ligand-exchange equilibrium [MoOF(OH)3]⁻ + HF ⇌ [MoOF2(OH)2]⁻ + H2O in water by ωB97M-V/SMD//B3LYP-D4 with 12 explicit outer waters (remark: not checked against measurements, and ωB97M-V/SMD's mean absolute error on binding constants is 1.8 log units) → log10 of the equilibrium constant at 25 °C 4.8, standard Gibbs energy of reaction at 25 °C -27.5 kJ/mol
the aqueous equilibrium [HfF(OH)(H2O)5]²⁺ + HF ⇌ [HfF2(H2O)6]²⁺ by ωB97M-V/SMD//B3LYP-D4 with 12 explicit outer waters (remark: not checked against measurements, and ωB97M-V/SMD's mean absolute error on binding constants is 1.8 log units) → log10 of the equilibrium constant at 25 °C 4.8, standard Gibbs energy of reaction at 25 °C -27.6 kJ/mol
the aqueous equilibrium [ZrCl2(OH)2(H2O)2] + Cl⁻ + H⁺ ⇌ [ZrCl3(OH)(H2O)2] + H2O by r²SCAN-D4/SMD//B3LYP-D4 with 12 explicit outer waters (remark: not checked against measurements, and ωB97M-V/SMD's mean absolute error on binding constants is 1.8 log units) → log10 of the equilibrium constant at 25 °C -1.5
conversion of [WO2F3(OH)]²⁻ and HF to [WO2F4]²⁻ and H2O in the aqueous phase by r²SCAN-D4/SMD//B3LYP-D4 with no outer waters (remark: not checked against measurements, and ωB97M-V/SMD's mean absolute error on binding constants is 8.1 log units) → log10 of the equilibrium constant at 25 °C 8.5
conversion of [ReO3(OH)(H2O)] to [ReO3(H3SiO4)(H2O)2] by uptake of one H4SiO4 molecule in water, ligand, in any protonation state: silicate by ωB97M-V/SMD//B3LYP-D4 with no outer waters (remark: not checked against measurements, and ωB97M-V/SMD's mean absolute error on binding constants is 8.1 log units) → log10 of the equilibrium constant at 25 °C -3.5, standard Gibbs energy of reaction at 25 °C 20.0 kJ/mol
reaction of [Ti(OH)4(H2O)2] with C4H4O4 in water to give [TiO(C4H2O4)(H2O)3] and 2 H2O, ligand, in any protonation state: maleate by ωB97M-V/SMD//B3LYP-D4 with no outer waters (remark: not checked against measurements, and ωB97M-V/SMD's mean absolute error on binding constants is 8.1 log units) → log10 of the equilibrium constant at 25 °C 7.1, standard Gibbs energy of reaction at 25 °C -40.4 kJ/mol
the aqueous equilibrium [VO(OH)3] + H2O2 + H2O ⇌ [VO(O2)(OH)(H2O)3], ligand, in any protonation state: peroxide by ωB97M-V/SMD//B3LYP-D4 with no outer waters (remark: not checked against measurements, and ωB97M-V/SMD's mean absolute error on binding constants is 8.1 log units) → log10 of the equilibrium constant at 25 °C -4.7, standard Gibbs energy of reaction at 25 °C 26.9 kJ/mol
conversion of [WO4]²⁻ and H2O2 to [WO3(O2)]²⁻ and H2O in the aqueous phase, ligand, in any protonation state: peroxide by PBE0-D3(BJ)/SMD//B3LYP-D4 with no outer waters (remark: not checked against measurements, and ωB97M-V/SMD's mean absolute error on binding constants is 8.1 log units) → log10 of the equilibrium constant at 25 °C 2.6
aqueous-phase ligand exchange between [TiO(HPO4)(H2O)4] and H3PO4 yielding [TiO(H2PO4)2(H2O)3] + H2O, ligand, in any protonation state: phosphate by LC-ωPBE-D3(BJ)/SMD//B3LYP-D4 with no outer waters (remark: not checked against measurements, and ωB97M-V/SMD's mean absolute error on binding constants is 8.1 log units) → log10 of the equilibrium constant at 25 °C 10.0
aqueous-phase ligand exchange between [ReO3F(H2O)2] and HF yielding [ReO2F2(OH)(H2O)] + H2O by DLPNO-CCSD(T)/CBS//B3LYP-D4 plus ωB97M-V/SMD solvation with no outer waters (remark: not checked against measurements, and ωB97M-V/SMD's mean absolute error on binding constants is 8.1 log units) → log10 of the equilibrium constant at 25 °C -5.1
formation of [SnCl2(OH)4]²⁻ from [SnCl(OH)5]²⁻, Cl⁻ and H⁺ in aqueous solution with release of H2O by LC-ωPBE-D3(BJ)/SMD//B3LYP-D4 with no outer waters and a literature proton hydration energy (remark: not checked against measurements, and ωB97M-V/SMD's mean absolute error on binding constants is 8.1 log units) → log10 of the equilibrium constant at 25 °C 15.1
formation of [MoO3(C6H4NO2)(OH)]²⁻ from [MoO4]²⁻ and C6H5NO2 in aqueous solution, ligand, in any protonation state: picolinate by ωB97M-V/SMD//B3LYP-D4 with 12 explicit outer waters (remark: not checked against measurements, and ωB97M-V/SMD's mean absolute error on binding constants is 1.8 log units) → log10 of the equilibrium constant at 25 °C 0.2, standard Gibbs energy of reaction at 25 °C -1.3 kJ/mol
aqueous equilibrium [SbF3(OH)]⁻ + HF ⇌ [SbF4(H2O)]⁻ by PBE0-D3(BJ)/SMD//B3LYP-D4 with 12 explicit outer waters (remark: not checked against measurements, and ωB97M-V/SMD's mean absolute error on binding constants is 1.8 log units) → log10 of the equilibrium constant at 25 °C 4.5
[NbO(OH)3(H2O)2](aq) + HSO4⁻(aq) + H⁺(aq) ⇌ [Nb(SO4)(OH)3(H2O)2](aq) + H2O, ligand, in any protonation state: sulfate by PBE0-D3(BJ)/SMD//B3LYP-D4 with 12 explicit outer waters (remark: not checked against measurements, and ωB97M-V/SMD's mean absolute error on binding constants is 1.8 log units) → log10 of the equilibrium constant at 25 °C 4.7
ligand-exchange equilibrium [VO2(OH)2]⁻ + H3PO4 ⇌ [VO2(H2PO4)(OH)]⁻ + H2O in water, ligand, in any protonation state: phosphate by PBE0-D3(BJ)/SMD//B3LYP-D4 with 12 explicit outer waters (remark: not checked against measurements, and ωB97M-V/SMD's mean absolute error on binding constants is 1.8 log units) → log10 of the equilibrium constant at 25 °C 2.7
the aqueous equilibrium [SiO2(OH)2]²⁻ + C6H8O7 ⇌ [Si(C6H5O7)(OH)3]²⁻ + H2O, ligand, in any protonation state: citrate by r²SCAN-D4/SMD//B3LYP-D4 with 12 explicit outer waters (remark: not checked against measurements, and ωB97M-V/SMD's mean absolute error on binding constants is 1.8 log units) → log10 of the equilibrium constant at 25 °C 9.9